According to r²SCAN, HfNiIrZn in I-4m2 has a V$_{zz}$ at the Hf nucleus of -3.42 ×10²¹ V/m², an abs(C$_{Q}$) for Hf of 278 MHz and a highest Hf NQR frequency of 59.7 MHz.